First-principles data

According to CCSD(T)//ωB97X-D3(BJ), WOBr⁺ formation from gas-phase WOBr₂ (e⁻ + WOBr₂ → WOBr⁺ + Br + 2e⁻) (remark: not checked against measurements; some of this molecule's thresholds have a large triples correction; a ground state's spin is unsure) has a thermodynamic threshold (T = 0 K) of 12.37 eV.